Simulation summary

1. HfSi4C5 [P3m1]: r²SCAN (remark: doubtful: it includes the strain energy of another functional's geometry) ΔE_f -0.24 eV atom⁻¹
2. MoW2NbS5Te3 [Pm], -2% biaxial strain parallel to (001): r2SCAN+D3(BJ) N(E) within ~0.4 eV of E_F 0.358 states/eV per atom, E(ε) − E(0) 10.16 meV per atom, half-trace of the in-plane stress tensor (compression negative) -3.743 GPa
3. calcite-type gallium borate [R-3c], +1.2% biaxial strain parallel to (0001): PBEsol (remark: doubtful) hole effective mass (harmonic mean over directions) 1.422 mₑ
4. ScGa2AlO6 [Cm], at 5 GPa: PBE calculated VBM–CBM gap 3.03 eV
5. Mo2SSeTe2 [P3m1]: r2SCAN+rVV10 calculated VBM–CBM gap 0.36 eV
6. GaInSc2O6 [R3]: PBEsol lattice parameter a 5.291 Å, c-axis length 13.97 Å, density 5.448 g cm⁻³, average distance from each atom to its closest neighbor 2.015 Å, shortest O–X distance (X in the first shell) 1.962 Å, distance from oxygen to the furthest atom in its first coordination sphere 2.261 Å
7. SnGe [C2/m], +1.5% biaxial strain parallel to (001): GFN1-xTB (tight binding) E(ε) − E(0) 5.917 meV per atom, half-trace of the in-plane stress tensor (compression negative) 3.053 GPa
8. Ti2SnCa3O9 [Cmmm]: PBE+U calculated VBM–CBM gap 3.06 eV
9. PbZnCl6 [R-3]: HSE06@PBE calculated VBM–CBM gap 1.64 eV
10. tungsten triselenide (WSe3) [P-421m]: HSE06 calculated minimum direct energy gap 1.367 eV
11. PtMoS4 [P-3m1]: rev-vdW-DF2 (remark: doubtful) N(E) within ~0.2 eV of E_F 0.195 states/eV per atom
12. nickel monoxide (NiO) [R-3m], uniaxial [11-20] strain of +3%: PBEsol maximum atom-resolved spin moment 1.269 μB, E(ε) − E(0) 4.228 meV per atom, uniaxial stress σ (positive in tension) 5.286 GPa; vs expt.: unstrained NiO (rhombohedral, R-3m): ordered moment 2 μB (for Ni, neutron diffraction)